First-principles data

Compound & System & Functional & Remark & Isotropic hyperfine parameter a(⁶⁹Ga) [MHz] & b(⁶⁹Ga) (axial hf term, A∥ = a + 2b) [MHz] \\
\hline
α-gallium nitride & Mn–P defect pair (MnGa–PN), charge +1, spin 3/2, about Cs symmetry, nucleus: Ga with 4 N at 1.93 to 1.98 Å, 3.28 Å from the atom with the most spin, mean of 2 alike & DD-PBE0 on HSE06 geometries & the isotropic part lacks core polarization & 29.2 & 1.77 \\
beta-gallium oxide & vanadium substituting for Ga, charge 0, spin 1, on the Ga site with 6 O at a mean 2.00 Å, about Cs symmetry, nucleus: Ga with 4 O at 1.83 to 1.86 Å, 3.33 Å from the atom with the most spin, mean of 2 alike & DFT-HSE06 & the isotropic part lacks core polarization & 19.4 & 1.00 \\